First-principles data

La3AsTe3 [I4132, cubic] / HSE06 hybrid DFT / calculated minimum direct band gap 0.98 eV / calculated electronic band gap Eg with SOC included 0.73 eV
Na3Pd13Si2 [P4/mmm], (001) surface / r2SCAN meta-GGA / surface formation energy 0.97 J m-2